Simulation summary

Calculations on a Zn atom (bonded to 4 O; 3.09 Å from the defect) at interstitial H (charge +1; as a hydroxyl; nearest metals Ga at 2.4 Å, Zn at 2.6 Å, Ga at 2.6 Å, Ga at 3.1 Å and Zn at 3.1 Å) in InGaZnO$_{4}$ in the amorphous phase with DFT (r2SCAN) (remark: not checked against measurements; a learned potential made the glass; without the cell's charged background, about 0.2 eV higher per unit of positive charge; with the core hole its sign may differ) yield an initial-state Zn 1s core-level shift (CLS) from the mean Zn binding energy in the defect-free film of 0.20 eV and an initial-state chemical shift of the Zn 1s XPS binding energy from the same atom's defect-free value of 0.10 eV.